Simulation summary

bare rutile TiO2(110), ordered monolayer of the alcohol C18H38O (R-OH → RO* + H*, R = octadecyl, H* on a surface anion), 2.61 molecules per nm², 1 per cell
functional: rev-vdW-DF2
remark: sensitive to the slab's thickness
no. of gauche bonds in tails: 0 per cell
average number of bonds between adsorbate and surface, N_b: 1 per molecule
molecule–substrate bond length d(O–Ti): 1.83 Å

clean Ta(110), ordered monolayer of the amine C12H27N (R-NH2 → RNH2*, R = dodecyl), grafting density 5.21 molecules/nm², 2 per simulation cell
functional: rev-vdW-DF2
no. of gauche bonds in tails: 0 per cell
average number of bonds between adsorbate and surface, N_b: 1 per molecule
mean bond length between adsorbate N and surface Ta: 2.35 Å

clean GaN(10-10) surface, ordered monolayer of the carboxylic acid C9H18O2 (R-COOH → RCOO* + H*, R = octyl, H* on a surface anion), grafting density 4.06 molecules/nm², 2 per simulation cell
functional: rev-vdW-DF2
no. of gauche bonds in tails: 0 per cell
average number of bonds between adsorbate and surface, N_b: 1.5 per molecule
mean bond length between adsorbate O and surface Ga: 1.95 Å

bare Al(111), ordered monolayer of the phosphonic acid C8H19O3P (R-PO(OH)2 → RPO3* + H2, R = octyl), 4.84 molecules per nm², 1 per cell
functional: rev-vdW-DF2
remark: the molecules pull a cation off the surface, and may etch it
no. of gauche bonds in tails: 0 per cell
average number of bonds between adsorbate and surface, N_b: 3 per molecule
mean bond length between adsorbate O and surface Al: 1.80 Å

clean Co(0001), ordered monolayer of the thiol C12H26S (R-SH → RS* + ½ H2, R = dodecyl), grafting density 5.44 molecules/nm², 2 per simulation cell
functional: rev-vdW-DF2
no. of gauche bonds in tails: 0 per cell
average number of bonds between adsorbate and surface, N_b: 3 per molecule
mean bond length between adsorbate S and surface Co: 2.34 Å

bare θ-TaN(0001), ending in Ta, ordered monolayer of the phosphonic acid C8H19O3P (R-PO(OH)2 → RPO3H* + ½ H2, R = octyl), grafting density 4.48 molecules/nm², 1 per simulation cell
functional: rev-vdW-DF2
no. of gauche bonds in tails: 0 per cell
average number of bonds between adsorbate and surface, N_b: 3 per molecule
mean bond length between adsorbate O and surface Ta: 2.24 Å

bare tetragonal SrTiO3(001), TiO2-ended, ordered monolayer of the sulfonic acid C12H26O3S (R-SO3H → RSO3* + H*, R = dodecyl, H* on a surface anion), grafting density 4.95 molecules/nm², 3 per simulation cell
functional: rev-vdW-DF2
no. of gauche bonds in tails: 0 per cell
average number of bonds between adsorbate and surface, N_b: 1.33 per molecule
mean bond length between adsorbate O and surface Ti: 2.00 Å